DFT results

Formula	Space group	Functional	Result	experiment
KMgInCl₆	P3̄1c	r2SCAN+rVV10	electron density-of-states effective mass 0.96 m0; CB effective density of states at 300 K 2.4e+19 cm⁻³; energy offset of the second conduction band from the first 0.06 eV; hole mass 7.1 m0; mdh* 18 m0; effective density of states in the valence band at 300 K 1.8e+21 cm⁻³	-
BaSr7MnTi7O24	R3m	r2SCAN+U	electron density-of-states effective mass 4.7 m0; CB effective density of states at 300 K 2.6e+20 cm⁻³; ΔE to next CB (same spin) 0.00 eV; hole mass 1.9 m0; mdh* 5.3 m0; effective density of states in the valence band at 300 K 3.1e+20 cm⁻³	-
Tl₂ErBr₅	C2/c	r2SCAN+rVV10	electron density-of-states effective mass 1.5 m0; CB effective density of states at 300 K 4.6e+19 cm⁻³; energy offset of the second conduction band from the first 0.25 eV; hole mass 2.9 m0; mdh* 7.0 m0; effective density of states in the valence band at 300 K 4.6e+20 cm⁻³	-
CuAlZrS4	Imma	r2SCAN meta-GGA	electron density-of-states effective mass 0.24 m0; CB effective density of states at 300 K 2.9e+18 cm⁻³; energy offset of the second conduction band from the first 0.48 eV; hole mass 0.70 m0; mdh* 0.97 m0; effective density of states in the valence band at 300 K 2.4e+19 cm⁻³	-
PbCdMn₂F₈	Cmmm	r2SCAN+U	electron density-of-states effective mass 0.78 m0; CB effective density of states at 300 K 1.7e+19 cm⁻³; ΔE to next CB (same spin) 1.42 eV; hole mass 5.9 m0; mdh* 11 m0; effective density of states in the valence band at 300 K 8.9e+20 cm⁻³	-
RbNaCN₂	P2/c	r2SCAN meta-GGA	electron density-of-states effective mass 0.67 m0; CB effective density of states at 300 K 1.4e+19 cm⁻³; energy offset of the second conduction band from the first 0.81 eV; hole mass 3.0 m0; mdh* 3.3 m0; effective density of states in the valence band at 300 K 1.5e+20 cm⁻³	-
ZnInAlSe₄	I4̄	r2SCAN+rVV10	electron density-of-states effective mass 0.19 m0; CB effective density of states at 300 K 2.2e+18 cm⁻³; energy offset of the second conduction band from the first 1.35 eV; hole mass 0.87 m0; mdh* 1.9 m0; effective density of states in the valence band at 300 K 6.6e+19 cm⁻³	-
ZnScGaO₄	R3m	r2SCAN meta-GGA	electron density-of-states effective mass 0.37 m0; CB effective density of states at 300 K 5.6e+18 cm⁻³; energy offset of the second conduction band from the first 1.93 eV; hole mass 2.5 m0; mdh* 6.3 m0; effective density of states in the valence band at 300 K 3.9e+20 cm⁻³	-
Bi2AuPuO8	P-1	r2SCAN meta-GGA	electron density-of-states effective mass 1.3 m0; CB effective density of states at 300 K 3.9e+19 cm⁻³; ΔE to next CB (same spin) 0.22 eV; energy separation to the opposite-spin conduction band minimum 0.15 eV; hole mass 1.7 m0; mdh* 2.0 m0	-
Fe₂Sn(PO₄)₃	R3̄c	r2SCAN+U	electron density-of-states effective mass 2.2 m0; CB effective density of states at 300 K 8.4e+19 cm⁻³; ΔE to next CB (same spin) 0.53 eV; hole mass 4.3 m0; mdh* 3.4 m0; effective density of states in the valence band at 300 K 1.6e+20 cm⁻³	-
CsRbCdBr₄	Ama2	r2SCAN+rVV10	electron density-of-states effective mass 0.47 m0; CB effective density of states at 300 K 8e+18 cm⁻³; energy offset of the second conduction band from the first 0.72 eV; hole mass 4.9 m0; mdh* 7.4 m0; effective density of states in the valence band at 300 K 5e+20 cm⁻³	-
C7NClF4	Pca21	r2SCAN+rVV10	electron density-of-states effective mass 3.3 m0; CB effective density of states at 300 K 1.5e+20 cm⁻³; energy offset of the second conduction band from the first 0.00 eV; hole mass 15 m0; mdh* 14 m0; effective density of states in the valence band at 300 K 1.4e+21 cm⁻³	-
K₃LaEr₂S₆	C2/m	r2SCAN+rVV10	electron density-of-states effective mass 1.4 m0; CB effective density of states at 300 K 4.1e+19 cm⁻³; energy offset of the second conduction band from the first 0.31 eV; hole mass 1.0 m0; mdh* 1.8 m0; effective density of states in the valence band at 300 K 6.3e+19 cm⁻³	-
SrAg₂MgCl₆	R3	r2SCAN+rVV10	electron density-of-states effective mass 0.39 m0; CB effective density of states at 300 K 6.2e+18 cm⁻³; energy offset of the second conduction band from the first 2.27 eV; hole mass 3.0 m0; mdh* 11 m0; effective density of states in the valence band at 300 K 9.4e+20 cm⁻³	-
TcCl2F5	P-1	r2SCAN+rVV10	electron density-of-states effective mass 9.4 m0; CB effective density of states at 300 K 7.2e+20 cm⁻³; ΔE to next CB (same spin) 0.95 eV; hole mass 6.2 m0; mdh* 6.6 m0; effective density of states in the valence band at 300 K 4.3e+20 cm⁻³	-
Na₅Fe₃F₁₄	P2₁/c	r2SCAN+U	electron density-of-states effective mass 18 m0; CB effective density of states at 300 K 2e+21 cm⁻³; ΔE to next CB (same spin) 0.00 eV; energy separation to the opposite-spin conduction band minimum 0.25 eV; hole mass 36 m0; mdh* 12 m0	-
RbIn₅S₈	C2/m	r2SCAN meta-GGA	electron density-of-states effective mass 0.20 m0; CB effective density of states at 300 K 2.3e+18 cm⁻³; energy offset of the second conduction band from the first 0.70 eV; hole mass 1.2 m0; mdh* 3.3 m0; effective density of states in the valence band at 300 K 1.5e+20 cm⁻³	-
TiNbO₄	P1̄	r2SCAN+U	electron density-of-states effective mass 3.4 m0; CB effective density of states at 300 K 1.5e+20 cm⁻³; ΔE to next CB (same spin) 0.04 eV; hole mass 6.5 m0; mdh* 5.9 m0; effective density of states in the valence band at 300 K 3.6e+20 cm⁻³	-
CsLaMo2O8	P-3m1	r2SCAN meta-GGA	electron density-of-states effective mass 3.0 m0; CB effective density of states at 300 K 1.3e+20 cm⁻³; energy offset of the second conduction band from the first 0.00 eV; hole mass 5.7 m0; mdh* 13 m0; effective density of states in the valence band at 300 K 1.1e+21 cm⁻³	-
PuBr₂Cl₂	Cmmm	r2SCAN+rVV10	electron density-of-states effective mass 4.7 m0; CB effective density of states at 300 K 2.5e+20 cm⁻³; ΔE to next CB (same spin) 0.00 eV; energy separation to the opposite-spin conduction band minimum 1.29 eV; hole mass 3.7 m0; mdh* 2.7 m0	-
terbium iron garnet (Tb₃Fe₅O₁₂)	Ia3̄d	r2SCAN+U	electron density-of-states effective mass 0.68 m0; CB effective density of states at 300 K 1.4e+19 cm⁻³; ΔE to next CB (same spin) 0.60 eV; energy separation to the opposite-spin conduction band minimum 0.64 eV; hole mass 1.7 m0; mdh* 2.0 m0	-
LiNpSeS	R3m	r2SCAN meta-GGA	electron density-of-states effective mass 0.50 m0; CB effective density of states at 300 K 8.9e+18 cm⁻³; ΔE to next CB (same spin) 0.67 eV; energy separation to the opposite-spin conduction band minimum 0.61 eV; hole mass 0.89 m0; mdh* 1.9 m0	-
α-strontium pyrovanadate	-	r2SCAN meta-GGA	electron density-of-states effective mass 11 m0; CB effective density of states at 300 K 8.9e+20 cm⁻³; energy offset of the second conduction band from the first 0.00 eV; hole mass 32 m0; mdh* 13 m0; effective density of states in the valence band at 300 K 1.1e+21 cm⁻³	-
BaAl2TiO6	C2/c	r2SCAN meta-GGA	electron density-of-states effective mass 20 m0; CB effective density of states at 300 K 2.3e+21 cm⁻³; energy offset of the second conduction band from the first 0.00 eV; hole mass 7.6 m0; mdh* 9.5 m0; effective density of states in the valence band at 300 K 7.3e+20 cm⁻³	-
alpha-PbO2-type titania	-	r2SCAN meta-GGA	electron density-of-states effective mass 7.7 m0; CB effective density of states at 300 K 5.3e+20 cm⁻³; energy offset of the second conduction band from the first 0.00 eV; hole mass 1.6 m0; mdh* 3.0 m0; effective density of states in the valence band at 300 K 1.3e+20 cm⁻³	TiO2 (anatase, I41/amd): hole mass 0.8 m_e (298 K)
LaAgOTe	P4/nmm	r2SCAN meta-GGA	electron density-of-states effective mass 4.5 m0; CB effective density of states at 300 K 2.4e+20 cm⁻³; energy offset of the second conduction band from the first 0.00 eV; hole mass 0.51 m0; mdh* 1.6 m0; effective density of states in the valence band at 300 K 5.2e+19 cm⁻³	-
complex perovskite Ca₃MgNb₂O₉	-	r2SCAN meta-GGA	electron density-of-states effective mass 1.4 m0; CB effective density of states at 300 K 4.2e+19 cm⁻³; energy offset of the second conduction band from the first 0.03 eV; hole mass 18 m0; mdh* 20 m0; effective density of states in the valence band at 300 K 2.3e+21 cm⁻³	-
NaPtIrO4	Imma	r2SCAN meta-GGA	electron density-of-states effective mass 0.79 m0; CB effective density of states at 300 K 1.8e+19 cm⁻³; energy offset of the second conduction band from the first 0.37 eV; hole mass 2.2 m0; mdh* 5.0 m0; effective density of states in the valence band at 300 K 2.8e+20 cm⁻³	-
P₄N₄Br₈	P4₂/n	r2SCAN+rVV10	electron density-of-states effective mass 1.8 m0; CB effective density of states at 300 K 6e+19 cm⁻³; energy offset of the second conduction band from the first 0.00 eV; hole mass 18 m0; mdh* 13 m0; effective density of states in the valence band at 300 K 1.2e+21 cm⁻³	-
CsLi₂TaSe₄	Ama2	r2SCAN+rVV10	electron density-of-states effective mass 2.2 m0; CB effective density of states at 300 K 8e+19 cm⁻³; energy offset of the second conduction band from the first 0.00 eV; hole mass 1.3 m0; mdh* 1.3 m0; effective density of states in the valence band at 300 K 3.7e+19 cm⁻³	-
K₂CeUO₆	Fm3̄m	r2SCAN meta-GGA	electron density-of-states effective mass 34 m0; CB effective density of states at 300 K 5e+21 cm⁻³; energy offset of the second conduction band from the first 0.10 eV; hole mass 1.1 m0; mdh* 3.4 m0; effective density of states in the valence band at 300 K 1.6e+20 cm⁻³	-
Ba₂CaCuMo₂F₁₄	C2/c	r2SCAN+U	electron density-of-states effective mass 19 m0; CB effective density of states at 300 K 2e+21 cm⁻³; ΔE to next CB (same spin) 0.00 eV; energy separation to the opposite-spin conduction band minimum 3.53 eV; mdh* 18 m0; effective density of states in the valence band at 300 K 2e+21 cm⁻³	-